DFT results

- an O vacancy with added S near the interface of amorphous HfO2 on amorphous SiO2, 1.2 Å into the amorphous HfO2 from interface 1: HSE06 hybrid DFT (remark: one site in one model; the passivant doesn't stay bonded at the defect; the defect moves or rebonds away from this site; includes a wider rearrangement of the stack; an unsure charge correction; this method missed its lab check) transition level above valence band of amorphous HfO2 (+6/+4) 1.81 eV
- V_O near the a-HfO2/a-Al2O3 interface, 3.0 Å into the amorphous HfO2 from interface 1, at a site bonded to 3 Hf: HISS (remark: one site in one model; not converged with the cell's size; a lower structure may be missing; the same calculation in HSE06 missed its lab check) transition level above valence band of amorphous HfO2 (+2/0) 4.64 eV